Calculations on In substituting for Al (next to 1 N) in Ga2AlNP2 [P3m1] (25% In) with N12-SX yield a calculated highest occupied to lowest unoccupied eigenvalue gap of 0.039 eV.
With DSH, we obtain for Hg_Ag in rhombohedral AgKF6 [R-3m] (1/4 substitution) a calculated highest occupied to lowest unoccupied eigenvalue gap of 0.000 eV, a net spin magnetisation per cell of 1 Bohr magnetons and a maximum local spin moment of 0.198 Bohr magnetons.
Calculations on V_Al^{×} in orthorhombic AlInB2N4 [Pmm2] (32-atom host supercell) with PBE0-1/3 yield a calculated highest occupied to lowest unoccupied eigenvalue gap of 2.817 eV, a net spin magnetisation per cell of 1 Bohr magnetons and a maximum local spin moment of 0.372 Bohr magnetons.
With DD-RSH-CAM, we obtain for V_Ga^{×} (site 2 of 3) in monoclinic AlGa3In4P8 [Pm] (32-atom host supercell) a calculated highest occupied to lowest unoccupied eigenvalue gap of 0.000 eV.
With PBEsol, we obtain for V_S^{×} in marcasite FeS2 [Pnnm] (24-atom host supercell) a calculated highest occupied to lowest unoccupied eigenvalue gap of 0.000 eV.
With optPBE-vdW, we obtain for Pb substituting for In (site 2 of 3) in InGaN2 [Amm2] (1 in 8) a calculated highest occupied to lowest unoccupied eigenvalue gap of 0.000 eV.
With WC, we obtain for Bi_Sn (site 2 of 3) in trigonal Sn3Pb3SSe5 [P3m1] (1/12 substitution) a calculated highest occupied to lowest unoccupied eigenvalue gap of 0.000 eV.
With PBEsol, we obtain for Si_As in monoclinic CuTl2AsO4 [P21] (1/4 substitution) a calculated highest occupied to lowest unoccupied eigenvalue gap of 0.205 eV.